Fe₂Co₃Ga (space group No. 12)
functional: DFT-PBEsol
magnetic moment: 1.58 μB per atom

NpAlGa (space group No. 191), +2.4% biaxial strain in the (0001) plane
functional: TM
magnetic moment: 1.23 μB per atom

SrFeAlSe4 (space group P4/nbm)
functional: DFT-HSE06
magnetic moment: 0.71 μB per atom

CoAgPtNiAl₄ (space group No. 47)
functional: rMS-RPBEl
magnetic moment: 0.14 μB per atom